Simulation summary

Crystal; Space group; Method; Calculated bandgap energy [eV]
Ba2NiO4; I4/mmm; HSE06 hybrid DFT; 0.00
orthorhombic Ni8Sn2Ge; Immm, #71; HSE06 hybrid DFT; 0.00
Ba4Re2O9(BO3); Cm; HSE06 hybrid DFT; 1.63
triclinic Mn3CrSn2(PO4)6; P1, #1; HSE06 hybrid DFT; 1.66
monoclinic CaTiSiO5 (calcium titanium silicate); C2/c, #15; HSE06 hybrid DFT; 4.69
monoclinic Rb2La2US6; C2/m, #12; HSE06 hybrid DFT; 2.73
Na2Cu2UTe4; C2/m; HSE06 hybrid DFT; 1.05
monoclinic Tl(HF)2(AsF6); C2/m, #12; HSE06 hybrid DFT; 6.31